Computed values

a-Si$_3$N$_4$ with 4.3 NH$_2$/nm² and 4.3 NH/nm², butanethiol adsorbed, in-plane cell area 1.16 nm² by r2SCAN+rVV10 (remark: one patch of a glass that a learned potential made; the slab has a lower form) -> shortest distance from the molecule's H to the surface's N 2.03 Å, shortest distance from the molecule's S to the surface's H 2.50 Å, net Bader charge of the adsorbed molecule -0.04 e